First-principles data

r2SCAN+rVV10 run on BiAsSe (Pnma, no. 62) finished: root mean square displacement (RMSD) of Se along the crystallographic a axis at 298 K = 0.112 Å, rms displacement u_rms of Se along [010] at T = 298 K = 0.093 Å, rms thermal displacement of Se atoms parallel to c at 298 K = 0.121 Å